First-principles data

Hg4Cd4S7Se (space group Pm), +1% biaxial strain in the (001) plane by GGA-PBEsol => a 6.863 Å, cell length b 4.211 Å, cell parameter along the c axis 14.26 Å, crystallographic density D_x 6.265 g/cm3, average nearest-neighbor distance 2.547 Å, minimum first-shell coordination distance d_min of Hg 2.541 Å
potassium iodide (space group P6_3/mmc), at 1 GPa by GGA-PBE => a 4.830 Å, cell parameter along the c axis 8.511 Å, crystallographic density D_x 3.205 g/cm3, average nearest-neighbor distance 3.508 Å, minimum first-shell coordination distance d_min of I 3.508 Å, maximum first-shell bond length around iodine 3.508 Å [measured: KI (Fm-3m) at ambient pressure: density 3.13 g/cm³ (theoretical density)]